Computed values

## phosphorus dopant replacing silicon at site 1 of atomic plane 2 (coordinated by 4 Si) at the interface between silicon and amorphous Ni₀.₅₀Si₀.₅₀, sample 3
r2SCAN (our DFT code, on VASP's structure) results
E_seg (bulk → site): -0.99 eV
change in electron barrier height (ΔΦ_B,n): -0.561 eV

## P_Si at the a-Co₀.₅₀Si₀.₅₀/Si contact (sample 2, plane 1, site 1, neighbours: 1 Co, 3 Si)
HSE06 (our DFT code, unrelaxed, k points: 2, spin: True) results
E_seg (bulk → site): -0.78 eV
change in electron barrier height (ΔΦ_B,n): -0.370 eV

## In-doped a-Ti₀.₅₀Si₀.₅₀/Si contact (wide sample 6, dopant on Si site 10 in the film, next to 5 Ti + 3 Si)
r2SCAN (our DFT code, unrelaxed, spin orbit: False) results
E_seg (bulk → site): -0.35 eV
change in electron barrier height (ΔΦ_B,n): 0.012 eV

## P replacing Si in atomic layer 5 of the interface between amorphous Ti₀.₅₀(Si,Ge)0.50 and Si₀.₅Ge₀.₅ (site 3, coordinated to 4 Si, wide sample 4)
r2SCAN (VASP, unrelaxed, cells: 2) results
E_seg (bulk → site): -0.5 eV
change in electron barrier height (ΔΦ_B,n): -0.350 eV

## B for Ge in plane 3 (site 3, with 2 Ge and 2 Si as neighbours) at a contact of amorphous Ti0.50(Si,Ge)0.50 on Si0.5Ge0.5, sample 3
r2SCAN (VASP, unrelaxed, k points: 4) results
E_seg (bulk → site): -0.07 eV
change in electron barrier height (ΔΦ_B,n): 0.424 eV

## boron dopant replacing silicon at site 1 of atomic plane 4 (coordinated by 4 Si) at the interface between silicon and amorphous Ti₀.₅₀Si₀.₅₀, sample 5
r2SCAN (our DFT code, on VASP's structure) results
E_seg (bulk → site): -0.9 eV
change in electron barrier height (ΔΦ_B,n): 0.570 eV

## arsenic dopant replacing silicon at site 1 of atomic plane 5 (coordinated by 4 Si) at the interface between silicon and amorphous Ti₀.₅₀Si₀.₅₀, sample 17
r2SCAN (our DFT code, on VASP's structure) results
E_seg (bulk → site): -0.33 eV
change in electron barrier height (ΔΦ_B,n): -0.900 eV

## Sn for Si in plane 3 (site 3, with 4 Si as neighbours) at a contact of amorphous Mo0.33Si0.67 on Si, sample 2
HSE06 (our DFT code, unrelaxed, spin orbit: False) results
E_seg (bulk → site): -0.17 eV
change in electron barrier height (ΔΦ_B,n): -0.008 eV

## antimony dopant replacing silicon at site 1 of atomic plane 2 (coordinated by 4 Si) at the interface between silicon and amorphous Mo₀.₃₃Si₀.₆₇, sample 4
r2SCAN (VASP, relaxed) results
E_seg (bulk → site): -0.68 eV
change in electron barrier height (ΔΦ_B,n): -0.395 eV
volume change on adding the dopant: 8.33 Å3

## Si-site P at the junction of amorphous Ti₀.₅₀Si₀.₅₀ with Si (wide sample no. 9, plane 1, site no. 2, local environment: 1 Ti, 4 Si)
HSE06 + SOC results
E_seg (bulk → site): -1.11 eV
change in electron barrier height (ΔΦ_B,n): -0.103 eV

## Al for Si in plane 4 (site 4, with 4 Si as neighbours) at a contact of amorphous Ti0.50Si0.50 on Si, sample 9
r2SCAN (our DFT code, unrelaxed) results
E_seg (bulk → site): -0.97 eV
change in electron barrier height (ΔΦ_B,n): 0.602 eV

## arsenic impurity occupying germanium site 3 in plane 4, surrounded by 1 Ge and 3 Si, at an amorphous Ti₀.₅₀(Si,Ge)0.50 contact on Si₀.₅Ge₀.₅ (sample 2)
r2SCAN (our DFT code, on VASP's structure, k points: 4) results
E_seg (bulk → site): -0.39 eV
change in electron barrier height (ΔΦ_B,n): -0.342 eV

## sample 1 of Si₀.₅Ge₀.₅ contacted by amorphous Ti₀.₆₂(Si,Ge)0.38 with the Si atom at site 1 of plane 2 (adjacent to 2 Ge and 2 Si) replaced by C
HSE06 + SOC results
E_seg (bulk → site): -0.08 eV
change in electron barrier height (ΔΦ_B,n): -0.008 eV

## Ga substituting for Ge in plane 1 at the interface of amorphous Ti₀.₃₃(Si,Ge)0.67 on Si₀.₅Ge₀.₅ (site 3, with 1 Ti, 2 Ge and 1 Si neighbors, sample 2)
r2SCAN (our DFT code, on VASP's structure, k points: 4) results
E_seg (bulk → site): -0.16 eV
change in electron barrier height (ΔΦ_B,n): 0.124 eV

## sample 2 of Si₀.₅Ge₀.₅ contacted by amorphous Ti₀.₃₃(Si,Ge)0.67 with the Si atom at site 1 of plane 1 (adjacent to 2 Ge and 2 Si) replaced by Sb
HSE06 (VASP, unrelaxed) results
E_seg (bulk → site): -1.14 eV
change in electron barrier height (ΔΦ_B,n): -0.355 eV

## indium impurity occupying germanium site 3 in plane 5, surrounded by 2 Ge and 2 Si, at an amorphous Ti₀.₅₀(Si,Ge)0.50 contact on Si₀.₅Ge₀.₅ (sample 10)
HSE06 + SOC results
E_seg (bulk → site): -0.51 eV
change in electron barrier height (ΔΦ_B,n): 0.777 eV